When silicon replacing yttrium paired with fluorine replacing oxygen in bixbyite yttrium sesquioxide (charge -1, C1 symmetry, local vibrational mode: the 2nd highest of 2, mainly a stretch of O-Si) is calculated with r2SCAN (remark: its lab check passed, but had no case like this), the harmonic wavenumber is 722 cm-1, the harmonic wavenumber (³⁰Si in place of ²⁸Si at the defect's Si) is 716 cm-1 and the harmonic wavenumber (¹⁸O in place of ¹⁶O at an O 1.72 Å from the defect's Si) is 697 cm-1.
We ran r2SCAN on a tungsten interstitial in monoclinic hafnium(IV) oxide [P21/c] (net magnetization 0 μB (q = +4), 1 μB (q = +3)) (remark: the spin is unsure) and found that its mass-weighted displacement ΔQ between the charge states (+4/+3) is 2.43 amu^½ Å and its largest displacement of an atom between the charge states (+4/+3) is 0.14 Å.
We ran r2SCAN on cleavage along a (111) plane decorated with H interstitials in elemental rhodium (Rh) [Fm-3m] (H areal density 8.0 nm⁻², i.e. 1 per 2 in-plane primitive cells, uncharged cell, interlayer spacing 2.19 Å at the cut) (remark: not checked against measurements) and found that its relaxed work of separation (both faces together) is 3.49 J/m².
We ran HSE06-D3(BJ)//r2SCAN+rVV10 with a ωB97M-V cluster correction on the reaction Si-H* + Al2Me6 → Si-Al2Me5* + CH4 (ligand exchange on a hydrogen-ended surface) on Si(100)-2×1 fully terminated by H–Si–Si–H dimers (A_cell = 1.18 nm²) (remark: not checked against measurements) and found that its adsorption energy before reaction (negative if bound) is -0.60 eV, its reaction energy (from the separated reactants to the separated products) is -0.86 eV, its reaction energy (from the separated reactants to the adsorbed products, before desorption) is -1.06 eV and its desorption energy of the gaseous product is 0.20 eV.
When a selenium vacancy close to the a-Al2O3/ML-WSe2 interface (distance to interface 1 = 1.6 Å, in 1L-WSe2) is calculated with TASK (remark: one site in one model; shallow levels aren't counted; includes a wider rearrangement of the stack), the stable charge with the Fermi level at the VBM of monolayer WSe2 is 0.00 e and the stable charge with the Fermi level at the CBM of monolayer WSe2 is -1 e.
When the dissociation step O2(a) → 2 O(a) over Ir(211) with a Cp ligand density of 1.6 nm⁻² (slab cell with a surface area of 1.82 nm²) is calculated with harmonic transition-state theory on r2SCAN+rVV10//rev-vdW-DF2 (remark: the same calculation in rev-vdW-DF2 missed its lab check on clean surfaces' barriers; any barrier to entering the layer is left out), the log10 of the reaction probability per collision from the gas (300 °C, if the layer doesn't block it) is 0.0.
We ran r2SCAN on Be_i migration in zirconium disilicide (ZrSi2) [Cmcm] (c < a < b setting) (remark: not checked against measurements) and found that its migration barrier (within the (010) plane) is 2.24 eV, its upper bound on the migration barrier (in all three dimensions) is 3.59 eV and its solution energy at the highest saddle (against bulk Be) is 3.14 eV.
We ran rev-vdW-DF2 on Al(C2H5)3* dissociation into Al(C2H5)2* and C2H5* on the Al/Co-terminated CoAl(110) surface (remark: this method missed its lab check; no saddle, as the path falls straight to the products) and found that its energy of the proposed path's top above the adsorbed reactant is 0.00 eV.